Calculated properties

With r2SCAN+rVV10, we obtain for PtSi2P4 (P2_1/c, #14) a density ρ of 5.15 g/cm^3, a decomposition energy ΔEd (compound minus competing phases) of 144 meV atom⁻¹ and a cohesive energy of the solid of 4.57 eV/atom.

Calculations on Mo2O3 (R-3c, #167) with r2SCAN+U yield a largest atomic magnetic moment of 1.71 μ_B, a μ0M of 0.00 T and an energy gain of the FM state over the most stable alternative spin configuration of -344 meV per magnetic atom.